Computed values

Task: estimate the r2SCAN result for a neutral oxygen vacancy (site 2 of 4) in monoclinic CaMnGe2O7 (C2) (33-atom cell, from the pure elements).
Answer: ΔEf 3.32 eV

Q: What does PBEsol give for a (110)-oriented monoclinic MnNi3Ga surface (C2/c) (7.8 Å film)?
A: The mean distance to the closest neighbouring atom is 2.393 angstrom, the slab thickness between the outermost nuclei is 6.945 angstrom and the minimum distance between any two atoms is 2.251 angstrom.

Q: What does HSE06 give for a gold-for-aluminum substitution in D019 Ti3Al (1 in 6)?
A: The computed gap between the highest occupied and lowest unoccupied levels is 0.000 eV.

Q: What does rev-vdW-DF2 give for an atomically thin sheet of triclinic Re2SSe2Te (P-1) (1 layer) (remark: doubtful: it includes the strain energy of another functional's geometry)?
A: The formation enthalpy is -0.26 eV per atom.

Q: What does PBEsol give for the neutral lithium interstitial in PbFCl-type EuOCl (P4/nmm) (24-atom cell)?
A: The displacement d_max of the most displaced host atom is 0.062 angstrom.

Q: What does LDA give for a (100)-oriented tetragonal CsNaPo surface (P4/nmm) (5.4 Å film)?
A: The specific surface energy is 0.32 J m⁻².

Task: estimate the HISS result for a (110)-oriented tetragonal MgSc5Ir4 surface (P4/mmm) (6.6 Å film).
Answer: density of states within about 0.2 eV of the Fermi energy 0.486 states/eV per atom

Q: What does HSE06 give for a (100)-oriented tetragonal BaIrPtGa2 surface (P4/nmm) (6.6 Å film)?
A: The vacuum work function is 3.52 eV.

Q: What does HSE06 give for a tin-for-gallium substitution in hexagonal Mg2Cu3Ga (P6_3/mmc) (25% Sn) (remark: doubtful)?
A: The density of states within about 0.4 eV of the Fermi energy is 0.237 states/eV per atom.

Q: What does mBEEF give for a (11-20)-oriented trigonal MgZnS2 surface (P3m1) (9.7 Å film)?
A: The electron affinity (EA) is 3.07 eV.

Q: What does HSE06 give for O substituting for N (site 1 of 2) in Ta3CN2 (P-6m2) (1 in 16) (remark: doubtful: it includes the strain energy of another functional's geometry)?
A: The substitution energy is -1.60 eV.

Q: What does HSE06 give for a (100)-oriented tetragonal Cu3Sn surface (I4/mmm) (5.7 Å film)?
A: The vacuum work function is 4.46 eV.